Formula & System & Functional & Result \\
\hline
4H-carborundum & defect pair of an aluminum-for-silicon substitution and a vanadium-for-silicon substitution, 4H polytype, charge -1, spin 1/2, on the hexagonal site of Si and the quasi-cubic site of Si, about Cs symmetry, nucleus: V with 4 C at 1.92 to 1.98 Å, part of the defect and with the most spin & r2SCAN on HSE06 geometries & atomic spin population (Voronoi partitioning) 0.979 electrons \\
monoclinic hafnium(IV) oxide & defect pair of a scandium-for-hafnium substitution and a tungsten-for-hafnium substitution (Sc$_\text{Hf}$–W$_\text{Hf}$), charge -1, spin 1, about C1 symmetry, nucleus: Hf with 7 O at 2.04 to 2.24 Å, 3.41 Å from the atom with the most spin & HSE06 hybrid DFT & atomic spin population (Voronoi partitioning) 0.003 electrons; integrated d spin density inside the atomic PAW sphere 0.002 electrons \\